First-principles data

- Pt₄PdCu₄ (I4/mmm, tetragonal): HSE06 hybrid DFT calculated energy band gap 0.00 eV
- Pt5In (Cmmm), (010) surface, 6.0 Å film: HSE06 hybrid DFT calculated energy band gap 0.00 eV
- Ca₂MgRh₃ (101̄0) surface (P6₃/mmc, hexagonal), 14.2 Å film: r2SCAN meta-GGA calculated energy band gap 0.00 eV
- Rb₂NaAs (Cmcm, orthorhombic): HSE06 hybrid DFT calculated energy band gap 0.69 eV
- Ba3RuN3 (P63/m), (0001) surface, 5.5 Å film: HSE06 hybrid DFT calculated energy band gap 0.00 eV
- Mg4ZnSSe4 (P1): HSE06 hybrid DFT calculated energy band gap 3.52 eV
- TiNb₂Ge₆ (001) surface (C222, orthorhombic), 13.5 Å film: HISS calculated energy band gap 0.00 eV
- MoOICl₃ (P1, triclinic): HSE06 hybrid DFT calculated energy band gap 0.91 eV
- Ca₅Ag (110) surface (P4/mmm, tetragonal), 10.6 Å film: DFT-LDA calculated energy band gap 0.00 eV
- RhPt₄ (101̄1) surface (R3̄m, rhombohedral), 9.5 Å film: HSE06 hybrid DFT calculated energy band gap 0.00 eV
- RhZnSn (F-43m), (110) surface, 8.6 Å film: HISS calculated energy band gap 0.00 eV
- TaRh₂Al (P4/mmm, tetragonal): HSE03 calculated energy band gap 0.00 eV
- LaFe₂AlO₆ (100) surface (Imm2, orthorhombic), 11.1 Å film: r2SCAN meta-GGA calculated energy band gap 0.39 eV
- SrPdCuGe2 (I-4m2), (100) surface, 8.6 Å film: HSE06 hybrid DFT calculated energy band gap 0.00 eV
- Ba₃MgGe₂ (010) surface (Ibam, orthorhombic), 23.0 Å film: HSE12+SOC calculated energy band gap 0.64 eV
- Ti₂Al (101̄0) surface (P6̄2m, hexagonal), 8.7 Å film: r2SCAN meta-GGA calculated energy band gap 0.00 eV
- CoPt₅ (P6̄2m, hexagonal): r2SCAN meta-GGA calculated energy band gap 0.00 eV
- Cs₂AgIrCl₆ (110) surface (Fm3̄m, cubic), 7.1 Å film: sX-LDA calculated energy band gap 2.16 eV
- CuZn₃Ga (010) surface (Cmcm, orthorhombic), 23.0 Å film: r2SCAN meta-GGA calculated energy band gap 0.00 eV
- Hf₄Fe₂PdPtSb₄ (I4̄, tetragonal): DD-r²SCANH+SOC calculated energy band gap 1.35 eV
- GaAl₂B₂N₅ (010) surface (Imm2, orthorhombic), 21.4 Å film: sX-LDA calculated energy band gap 2.82 eV
- RuCo₂Al₃ (P4/mmm, tetragonal): HSE06 hybrid DFT calculated energy band gap 0.00 eV
- Ga₄Al₂PSb₅ (R3, rhombohedral): r2SCAN meta-GGA calculated energy band gap 0.31 eV
- MgPbSSe (112̄0) surface (P6̄m2, hexagonal), 6.0 Å film: DFT-LDA calculated energy band gap 0.55 eV